Computed values

thermal ALD of Ru on Ru(0001) from Ru(PhEt)(chd), then chd (doses: 10 Pa for 2 s then 100 Pa for 10 s, with 5 s purges, PhEt: ethylbenzene, chd: 1,3-cyclohexadiene) was studied in a mean-field microkinetic model on r2SCAN+rVV10//rev-vdW-DF2 (worse than guessing on published processes) (remark: this model missed its lab check; the model has no sink for the precursor's carbon, so any that stays limits growth; no sign that the precursor is stable), where its maximum ALD window temperature in a 50–400 °C scan equals 100 °C.